Simulation summary

Compound, Symmetry, System, Theory, Remark, Result
Mo₃V₁₃, "Amm2, orthorhombic", "neutral vacancy on the vanadium sublattice (v_V) (site 3 of 7), 32-atom cell", DFT-PBEsol, -, DOS near EF (about ±0.4 eV) 1.305 states/eV per atom
Mo₃WNb, "I4mm, tetragonal", -, r2SCAN+SOC, doubtful: it includes the strain energy of another functional's geometry, formation energy -0.05 eV/atom
Nb₃Si₅C₈, "P3m1, trigonal", "antimony atom occupying a silicon lattice site (Sb_Si) (site 5 of 5), 6.67% Sb", hybrid DFT (HSE06), -, DOS near EF (about ±0.4 eV) 0.263 states/eV per atom
VB2F8, C2/m, -, DFT (LDA), -, largest atomic spin magnetic moment 2.677 μB
CrHfSi, "Pnma, orthorhombic", -, vdW-DF2, -, DOS near EF (about ±0.4 eV) 0.680 states/eV per atom
CuNiZr₄, "P4/mcc, tetragonal", "neutral vacancy on the copper sublattice (V_Cu), 24-atom cell, from the pure elements", BEEF-vdW, doubtful: it includes the strain energy of another functional's geometry, energy of formation 1.17 eV
PtSn₂S₅Se, -, "neutral vacancy on the sulfur sublattice (V_S) (site 3 of 5) in a sheet, 27-atom cell", DFT (r2SCAN), doubtful, ionization potential (IP) 5.66 eV
AlLiK₂P₂, "Ibam, orthorhombic", -, DFT (r2SCAN), -, conduction-band effective mass 0.55 m0